Simulation summary

BaPt2Bi2 (I4/mmm) by HSE06 -> calculated band gap 0.0 eV
Cs2MnBr4Cl2 (I4/mmm) by r2SCAN+U+rVV10 -> field gradient Vzz (Cs) -1.12 ×10²¹ V/m², field gradient's asymmetry (Cs) 0.01, quadrupole coupling size (Cs) 0.093 MHz, highest NQR line (Cs) 0.020 MHz, field gradient Vzz (Mn) -0.89 ×10²¹ V/m², field gradient's asymmetry (Mn) 0.00
PbCoTc2O8 (C2/m) by HSE06 -> sizes of the largest moments within atomic spheres (Co) 2.55 μB, sizes of the largest moments within atomic spheres (Tc) 0.40 μB
NaCN phase III by r2SCAN with spin–orbit coupling -> r2SCAN gap with the coupling 5.67 eV
LiMn(SO4)F (P-1) by r2SCAN+U -> calculated band gap 4.8 eV
CaCu2F11 (I4/mcm) by r²SCAN -> electron density of states mass 8.7 m_e, effective density of conduction states at 300 K 6.4e+20 per cm³, distance to the next conduction band of its spin 0.16 eV, hole mass 3.7 m_e, hole density of states mass 15 m_e, effective density of valence states at 300 K 1.5e+21 per cm³
NbPt3 (Pmmn) by r²SCAN -> nearest neighbours (Nb–Pt) 2.77 Å, nearest neighbours (Pt–Pt) 2.78 Å
La2Mg3Cu2 (C2/m) by r²SCAN -> quadrupole coupling size (Cu) 31.4 MHz, highest NQR line (Cu) 16.1 MHz
CaIn2As (Amm2) by r2SCAN+rVV10 -> states at the Fermi level per eV per atom of its element (Ca 3d) 0.22, states at the Fermi level per eV per atom of its element (In 5s) 0.10, states at the Fermi level per eV per atom of its element (In 5p) 0.34, states at the Fermi level per eV per atom of its element (As 4s) 0.024, states at the Fermi level per eV per atom of its element (As 4p) 0.23
ScAlWO6 (P-31c) by r²SCAN -> field gradient Vzz (Sc) -0.36 ×10²¹ V/m², field gradient's asymmetry (Sc) 0.00, quadrupole coupling size (Sc) 1.92 MHz, highest NQR line (Sc) 0.412 MHz, field gradient Vzz (Al) -0.005 ×10²¹ V/m², field gradient's asymmetry (Al) 0.00
C15H14N2OSe (P-1) by r2SCAN with spin–orbit coupling -> valence spin splitting 0.00 meV, valence spin splitting coefficient α 0.00 eV Å, conduction spin splitting 0.00 meV, conduction spin splitting coefficient α 0.00 eV Å
RbK2GdTa2O8 (P-3m1) by r2SCAN shifted to the HSE06 gap -> refractive index at long wavelengths 1.76, electronic permittivity 3.08, refractive index at 589 nm 1.78, birefringence at long wavelengths 0.059, birefringence at 589 nm 0.062, Abbe number 43
Na6AlF12 (R-3) by r²SCAN -> electron mass (in the ab plane) 4.3 m_e, electron mass (along c) 3.0 m_e
AgTiTeO6 (C2/c) by r²SCAN -> electrons per atom (filled shells, Ag 4d) 9.4, band centre from the valence band top (filled shells, Ag 4d) -2.64 eV, electrons per atom (filled shells, Ti 3d) 1.9, band centre from the valence band top (filled shells, Ti 3d) -3.50 eV, electrons per atom (filled shells, Te 5s) 0.7, band centre from the valence band top (filled shells, Te 5s) -9.69 eV
Tb2NiAs2 (P63/mmc) by r²SCAN -> resistivity times mean free path along worst axis 73.1 ×10⁻¹⁶ Ω m²
K3Mg2CoF9 (P-3m1) by r2SCAN+U -> electron density of states mass 14 m_e, effective density of conduction states at 300 K 1.3e+21 per cm³, distance to the next conduction band of its spin 1.14 eV, distance to the conduction bottom of the other spin 1.56 eV, hole mass 26 m_e, hole density of states mass 18 m_e
Ba3P2Se8 (P-3m1) by HSE06 -> calculated least direct gap 1.49 eV, calculated band gap with spin-orbit coupling 1.48 eV
Ni2Ga (C2/m) by r²SCAN -> permittivity at 633 nm (ε1) -9.0, permittivity at 633 nm (ε2) 18
TiNbInC (P-6m2) by r²SCAN -> colour CIELAB (L*) 75, colour CIELAB (a*) -3, colour CIELAB (b*) -1, colour CIELAB (C*) 3
YTh2P3 (Immm) by r²SCAN -> interband ε2 (3 eV) 7.4, interband ε2 (5 eV) 9.3
U2PtSi2 (C2/m) by r²SCAN -> electrons per atom (filled shells, U 6d) 2.8, band centre from the Fermi level (filled shells, U 6d) -3.02 eV, electrons per atom (filled shells, U 5f) 3.0, band centre from the Fermi level (filled shells, U 5f) -0.79 eV, electrons per atom (filled shells, Pt 5d) 8.8, band centre from the Fermi level (filled shells, Pt 5d) -4.53 eV
TlCrP2S7 (C2) by HSE06 -> calculated band gap 2.9 eV
full-Heusler Co2MnAl by r²SCAN -> bulk modulus 198 GPa
YPd4Sn12 (Im-3) by r²SCAN -> interband ε2 (0.5 eV) 100, interband ε2 (0.75 eV) 76, interband ε2 (1 eV) 58, interband ε2 (1.25 eV) 52, interband ε2 (1.5 eV) 36, interband ε2 (2 eV) 31